DFT results

Within PBEsol+SOC, the Mo(Ga) defect in tetragonal Ga2S2Te (space group I4_1md, No. 109) (1 in every 16 substituted) (remark: doubtful: the run may have ended in a false, metastable or unconverged electronic or spin state) is found to have a total spin moment per cell of 1.015 μ_B, a largest on-site spin moment of 0.756 μ_B and a largest single-atom μ_orb (magnitude) of 0.029 μ_B.
The neutral H(i) defect in cubic NaCaIrH6 (space group F-43m, No. 216) (periodic cell with 72 atoms) was studied in N12 (remark: doubtful), where its total spin moment per cell equals 0.004 μ_B and its largest on-site spin moment equals 0.001 μ_B.
Within DFT (PBEsol), the Mn(Co) defect in monoclinic LaCoC2 (space group Cc, No. 9) (1 in every 8 substituted) (remark: doubtful: the moment doesn't fit the electron count, so bands are partly filled on this k-mesh) is found to have a total spin moment per cell of 1.556 μ_B and a largest on-site spin moment of 1.457 μ_B.
A vanadium dopant on a Sn site in beta-NaFeO2-type magnesium tin nitride (1 in every 8 substituted) was studied in DFT (PBEsol), where its total spin moment per cell equals 0.925 μ_B and its largest on-site spin moment equals 0.515 μ_B.
Within DFT (PBEsol), the Mg(Li) defect in orthorhombic lithium cyanide (LiCN) (space group Pnma, No. 62) (1 in every 16 substituted) is found to have a total spin moment per cell of 1 μ_B and a largest on-site spin moment of 0.046 μ_B.
The Li(In) defect in rhombohedral indium gallium zinc oxide (InGaZnO4) (space group R3m, No. 160) (1 in every 4 substituted) was studied in r2SCAN meta-GGA, where its total spin moment per cell equals 2 μ_B and its largest on-site spin moment equals 0.553 μ_B.
The Ti(Ca) defect (11-fold site) in orthorhombic Ca3SiO (space group Imma, No. 74) (1 in every 18 substituted) was studied in DFT (PBEsol) (remark: doubtful: the moment doesn't fit the electron count, so bands are partly filled on this k-mesh), where its total spin moment per cell equals 1.852 μ_B and its largest on-site spin moment equals 1.013 μ_B.
The neutral Li(i) defect in hexagonal lanthanum(III) oxide (space group P-3m1, No. 164) (periodic cell with 30 atoms) was studied in r2SCAN+D3(BJ), where its total spin moment per cell equals 1 μ_B and its largest on-site spin moment equals 0.106 μ_B.
The neutral Va(V) defect in hexagonal Ta3VN4 (space group P-6m2, No. 187) (periodic cell with 32 atoms) was studied in r2SCAN meta-GGA (remark: doubtful: the moment doesn't fit the electron count, so bands are partly filled on this k-mesh), where its total spin moment per cell equals 1.266 μ_B and its largest on-site spin moment equals 0.559 μ_B.
Within r2SCAN+rVV10, a neutral O vacancy (site 1 of 4) in Co2P2O7 (space group P21/c) (44-atom cell) (remark: not the ground state) is found to have a total spin moment per cell of 24 μ_B and a largest on-site spin moment of 2.690 μ_B.
The Cd(Na) defect (site 1 of 2) in orthorhombic Na4TlI5 (space group Immm, No. 71) (1 in every 12 substituted) was studied in r2SCAN+rVV10, where its total spin moment per cell equals 1 μ_B and its largest on-site spin moment equals 0.466 μ_B.
Within v2-sregTM, Zn substituting for Ag in AgBC4N4 (space group P-43m) (25% Zn) is found to have a total spin moment per cell of 0.989 μ_B and a largest on-site spin moment of 0.051 μ_B.